According to r2SCAN+rVV10 on rev-vdW-DF2 geometries, an ordered monolayer of the amine C6H7N (R-NH2 → RNH2*, R = phenyl) on Cu(111) (clean surface) (packing density 4.55 molecules/nm², 2 per supercell) (remark: this kind of calculation missed its lab check; such changes were mostly too negative; not every molecule is bonded to the surface) has a work function change upon coating of -1.47 eV.